When Mo on the Al site (Mo<sub>Al</sub>) (next to 6 Al and 8 Ru) in tetragonal Al<sub>3</sub>Ru<sub>2</sub> in I4/mmm (1-in-15 replacement) is calculated with DFT-r2SCAN, the average DOS within approximately ±0.4 eV of the Fermi level is 0.222 states/eV per atom. When In on the Pb site (In<sub>Pb</sub>) in cubic CaF<sub>6</sub>Pb in Fm-3m (1-in-4 replacement) is calculated with DFT-PBEsol, the substitution energy E<sub>sub</sub> is 0.78 eV. We ran BEEF-vdW on a two-dimensional (2D) nanosheet of monoclinic Hf<sub>3</sub>Se<sub>6</sub>SnTe<sub>2</sub> in Cm (1 ML) and found that its calculated energy gap is 0.00 eV. We ran DFT-r2SCAN on W on the Cu site (W<sub>Cu</sub>) in delafossite CuLaO<sub>2</sub> (1-in-8 replacement) and found that its net spin magnetization integrated over the cell is 1 Bohr magnetons. We ran DFT (LDA) on sphalerite-type CdSe (110) (4.3-Å-thick slab) and found that its IP is 5.81 eV. Experimentally, CdSe (wurtzite, P63mc) has an ionisation energy of 6.62 eV ((110) face, photothreshold). When orthorhombic CrN<sub>4</sub>Ti<sub>3</sub> in Cmmm is calculated with MS0, the average DOS within approximately ±0.4 eV of the Fermi level is 0.407 states/eV per atom, the spin polarization near E<sub>F</sub> is -8.97 % and the largest local spin magnetic moment μ<sub>spin</sub> is 2.421 Bohr magnetons. We ran WC on monoclinic CoSc<sub>5</sub> (100) in C2/m (20.3-Å-thick slab) and found that its average DOS within approximately ±0.2 eV of the Fermi level is 1.415 states/eV per atom. We ran vdW-DF3-opt1 on trigonal N<sub>4</sub>Nb<sub>2</sub>TiZr in P3m1 and found that its average DOS within approximately ±0.4 eV of the Fermi level is 0.340 states/eV per atom. When La2AgAuSi2 in C2/m is calculated with HISS, the average volume per atom is 23.4 Å³/atom. When triclinic Al<sub>3</sub>GaInSb<sub>5</sub> in P1 is calculated with GW (G0W0 from r²SCAN), the calculated width of the largest electronic gap close to E<sub>F</sub> is 1.337 eV and the calculated E<sub>gap</sub> (HOMO-LUMO) is 1.337 eV. We ran DFT-HSE06 on the (100) surface of SrCuCo2F8 in Cmmm (10.2 Å film) and found that its calculated energy gap is 2.46 eV. We ran DFT-r2SCAN on a neutral Cu vacancy in Sr2Cu in C2/m (36-atom cell) and found that its average DOS within approximately ±0.4 eV of the Fermi level is 0.829 states/eV per atom.